DFT results

r2SCAN meta-GGA run on diamond cubic silicon (Fd3̄m, no. 227), Ge at a substitutional site next to the Si self-interstitial, μ_tot(q = +1) = 1 μB, μ_tot(q = 0) = 0 μB, q = 0 in a metastable atomic configuration (remark: one charge is never the lowest (negative U); it has rearranged away from the named sites; such values missed their lab check) finished: structural relaxation energy of the q = +1 state from the atomic positions of the q = 0 state = 0.35 eV, structural relaxation energy of the q = 0 state from the atomic positions of the q = +1 state = 0.19 eV
DD-r²SCAN run on zinc-blende silicon carbide, Fe-for-Si substitution, total spin moment of 3 μB in the +1 charge state and 4 μB in the 0 charge state (remark: such values missed their lab check) finished: structural relaxation energy of the q = +1 state from the atomic positions of the q = 0 state = 0.27 eV, Huang–Rhys S of the final charge state +1 after a vertical transition at the geometry of charge state 0 = 4.1, effective phonon energy ħΩ in charge state +1, along the +1/0 configuration coordinate = 56 meV, structural relaxation energy of the q = 0 state from the atomic positions of the q = +1 state = 0.31 eV, Huang–Rhys S of the final charge state 0 after a vertical transition at the geometry of charge state +1 = 4.3, effective phonon energy ħΩ in charge state 0, along the +1/0 configuration coordinate = 62 meV
DD-r²SCAN run on corundum (aluminum oxide), N-for-O substitution next to the O vacancy, μ_tot(q = +3) = 0 μB, μ_tot(q = +2) = 1 μB, q = +2 in a metastable atomic configuration (remark: it has rearranged away from the named sites; a lower electronic state was found; such values missed their lab check) finished: structural relaxation energy of the q = +3 state from the atomic positions of the q = +2 state = 3.18 eV, structural relaxation energy of the q = +2 state from the atomic positions of the q = +3 state = 4.94 eV
DD-r²SCAN run on hexagonal gallium nitride, F-for-N substitution next to H at an interstitial site, total spin moment of 0 μB in the +3 charge state and 1 μB in the +2 charge state (remark: one charge is never the lowest (negative U); the pair isn't bound at some charges; such values missed their lab check) finished: structural relaxation energy of the q = +3 state from the atomic positions of the q = +2 state = 1.30 eV